Simulation summary

- InGaZnO4 (amorphous, quench rate = 270 K/ps), Ga atom (neighbours O at 1.82, 1.86, 1.89 and 1.93 Å; nearest metal Zn at 3.27 Å; 2.43 Å from the defect) at interstitial H (charge +1; as a hydroxyl; nearest metals Ga at 2.4 Å, In at 2.6 Å, In at 2.8 Å, Zn at 2.9 Å and Ga at 3.1 Å): r2SCAN ΔSCF (remark: not checked against measurements; a learned potential made the glass; without the cell's charged background, about 0.2 eV higher per unit of positive charge) XPS chemical shift ΔEb of the Ga 2p level relative to its mean in the defect-free film 0.28 eV
- A15 Mo3Si [Pm-3n], r2SCAN structure: HSE06 + Boltzmann transport with a constant mean free path (remark: not checked against measurements) transverse Lorentz-force magnetoresistance Δρ/ρ (mean over three axes, B × MFP = 100 T nm) 2.0 %, transverse Lorentz-force magnetoresistance Δρ/ρ (mean over three axes, B × MFP = 1000 T nm) 36 %, orbital contribution to the longitudinal magnetoresistance at Bλ = 100 T nm, averaged over x, y and z 0.26 %, orbital contribution to the longitudinal magnetoresistance at Bλ = 1000 T nm, averaged over x, y and z 2.8 %
- freestanding GaN thin film with (100) surfaces and 8 cation layers derived from the Fm-3m rocksalt structure, pristine surface: r2SCAN+rVV10 (remark: not checked against measurements) effective coordination number (ECN) in cation layer 1 from the surface, top and bottom averaged 5.0, effective coordination number (ECN) in cation layer 2 from the surface, top and bottom averaged 6.0, effective coordination number (ECN) in cation layer 3 from the surface, top and bottom averaged 6.0, effective coordination number (ECN) in cation layer 4 from the surface, top and bottom averaged 6.0
- amorphous mixed oxide of indium, gallium and zinc in the atomic proportions 1:1:2, In atom (bonded to 6 O; 3.44 Å from the defect) at interstitial H (charge +1; as a hydroxyl; nearest metals Zn at 2.3 Å, Zn at 2.5 Å, Ga at 2.5 Å, In at 2.9 Å and Ga at 3.0 Å): HSE06 on r2SCAN geometries (remark: such values missed their lab check, which had only other elements; a learned potential made the glass) nuclear quadrupole interaction constant C_Q(¹¹⁵In) -184 MHz
- ZnO, arsenic-for-zinc substitution: DD-RSH-CAM (remark: this charge state isn't settled) dNN(As–O) at q = +3 1.69 Å, off-center displacement of As (charge state +3) 0.02 Å, dNN(As–O) at q = +1 1.79 Å, off-center displacement of As (charge state +1) 0.11 Å
- Ru [P63/mmc, no. 194], sodium substitutional: PBEsol on r2SCAN geometries (remark: not checked against measurements) solution energy of Na relative to bulk Na 3.39 eV
- a-HfO2 with an OH site density of 6.7 sites/nm², reaction MoO2Cl2 → MoO2Cl* + Cl* at a full inhibitor layer of 3-hexyne (bound by hexyne + H* → C6H11*; 2.5 per nm²), 1.19 nm² periodic slab model: rev-vdW-DF2//r2SCAN+rVV10 (remark: not checked against measurements; from a constrained structure, not a true saddle; one patch of a glass that a learned potential made; the true top may be higher) ETS relative to the separated reactants -0.20 eV, shift of the transition-state energy by the inhibitor, inhibited less uninhibited surface, each at its best site 1.15 eV
- Mo_6 cluster adsorbed on Mo(110), energetically best mounded or standing shape: r2SCAN+rVV10 shortest Mo-Mo bond length in the cluster 2.32 Å, closest contact with a surface Mo atom 2.40 Å, sum of the Bader charges of the cluster atoms -0.36 e, μ_spin(cluster), Hirshfeld 0.0 μB, binding energy of the cluster to the surface, relative to the free cluster in the same frozen geometry (positive if bound) 20.41 eV